Within r2SCAN+U, Zn2WMoO6 (space group P21/c) is found to have a saturation magnetization of 0.43 T.
Within DFT-r2SCAN, Rb<sub>3</sub>PuO<sub>4</sub>(OH)<sub>2</sub>·H<sub>2</sub>O (space group P2<sub>1</sub>/c, monoclinic) is found to have a saturation magnetization of 0.054 T.
Within r2SCAN+U, CsZn2UCl8 (space group R-3) is found to have a saturation magnetization of 0.099 T.
RhTl2Cl6 (space group R-3, rhombohedral) was studied in r2SCAN+rVV10, where its saturation magnetization equals 0.050 T and its Fermi-level spin polarization equals -55 %.